{"compound": "dissociation of adsorbed cyclo[C(CC)CHCH(O)CHCHCH] into cyclo[C(CC)CCH(O)CHCHCH]* and H* on Mo(111)", "method": "r2SCAN+rVV10//rev-vdW-DF2", "remark": "the same calculation in rev-vdW-DF2 missed its lab check", "transition-state energy relative to the adsorbed reactant [eV]": 0.75}
{"compound": "gas-phase reaction ZrCp2Br2 → ZrCp2Br + Br", "method": "a collision-limit estimate on r2SCAN-D4//PBE0-D3(BJ)", "remark": "not checked against measurements", "upper bound on log10(k∞/s⁻¹) at 200 °C": -22.4, "upper bound on log10(k∞/s⁻¹) at 300 °C": -15.5, "upper bound on log10(k∞/s⁻¹) at 400 °C": -10.6}
{"compound": "regular Al–O bond near the interface between amorphous InGaZnO4 and amorphous Al2O3 on top of it", "system": "0.8 Å into the amorphous Al2O3 from interface 2, total charge 0, reaction: Al-O + H2 → Al-H + H-O", "method": "r2SCAN", "remark": "one path at one site in one model; not checked against measurements", "energy of reaction (final minus initial state) [eV]": 0.56}
{"compound": "amorphous Al2O3 with 7.2 OH per nm²", "system": "reaction SiMe2(nOct)(NMe2) → SiMe2(nOct)* + NMe2* (SiMe2(nOct)(NMe2) = (dimethylamino)dimethyl(octyl)silane), 2.22 nm² cell", "method": "rev-vdW-DF2//r2SCAN+rVV10", "remark": "r2SCAN+rVV10 missed its lab check on barriers; a lower path may exist; crowded by its periodic images; one patch of a glass that a learned potential made; the slab has a lower form", "barrier height measured from the adsorbed state [eV]": 1.99}